r²SCAN run on AlAs2Ga5Sb4 (#156) finished: volume = 26.9 Å³/atom
WC run on S8Ti3Zr (#166) finished: formation energy = -1.51 eV/atom
PBEsol+SOC run on HfS8Ti2V (#156) finished: net magnetic moment = 0.08 μB/atom
DD-PBE0 run on AlB2GaN4 (#38), under biaxial strain of +1.6% in the (001) plane finished: calculated band gap = 4.64 eV
PBEsol run on CaO8SrW2 (#82) finished: formation energy = -2.70 eV/atom
SCAN+rVV10 run on Al3Hf2MnTi (#183) (remark: doubtful) finished: volume = 16.9 Å³/atom
r²SCAN run on AlGa3PSb3 (#8) finished: lattice constant a = 13.99 Å, lattice constant b = 4.225 Å, lattice constant c = 7.316 Å, density = 4.932 g/cm³, mean distance to the nearest neighbour = 2.512 Å, β of the conventional cell = 100.0 °
rev-vdW-DF2 run on Sr3V2O8 (R-3m) finished: formation energy = -3.07 eV/atom
r²SCAN run on Al3Hg3O2SSb3 (#8) (remark: doubtful: two programs disagree under PBEsol) finished: calculated smallest direct gap = 0.675 eV
r²SCAN run on BeP2Sr2 (#36) finished: formation energy = -1.07 eV/atom
DD-PBE0 run on AuBr3Rb4 (#65) finished: calculated band gap = 5.15 eV
r²SCAN run on AuGaLaSr (#216) finished: density of states within about 0.2 eV of the Fermi level = 0.689 states/eV per atom, mean Fermi velocity = 4.682 10⁵ m/s
HSE06 run on SnSi3 (Cm) finished: lattice constant a = 13.37 Å, lattice constant b = 4.035 Å, lattice constant c = 7.015 Å, density = 3.616 g/cm³, mean distance to the nearest neighbour = 2.413 Å, β of the conventional cell = 99.84 °
GFN1-xTB (tight binding) run on Al4GaP5 (#44) finished: volume = 21.6 Å³/atom
HSE06 run on Ga2LaMgNi2 (#164) finished: calculated band gap = 0.00 eV
PBEsol run on AlAsGa2Sb2 (#44) finished: lowest optical phonon at the zone centre (negative if imaginary) = 54.59 cm⁻¹
WC run on MnAlPb (I4mm) finished: volume = 18.9 Å³/atom
PET-MAD-S 1.6+D3(BJ) (machine-learned potential) run on Au3RbTe2 (#164) finished: formation energy = -0.34 eV/atom
WC run on Al3Cu2PdScZr2 (#38) finished: density of states within about 0.2 eV of the Fermi level = 0.696 states/eV per atom
HSE06 run on Al4CN2O (#121) finished: volume = 10.8 Å³/atom
optB88-vdW run on AuAs (I4/mmm) finished: formation energy = 0.09 eV/atom
WC run on Li3NbO4 (#12) finished: calculated smallest direct gap = 2.247 eV
r²SCAN run on InNi6Sc3Zn2 (#71) (remark: doubtful: the average over energy may be far from the value at the Fermi level itself, and can even change the other way) finished: density of states within about 0.4 eV of the Fermi level = 0.652 states/eV per atom
RPA@r²SCAN run on CdMgSSe (#123) finished: formation energy = -1.15 eV/atom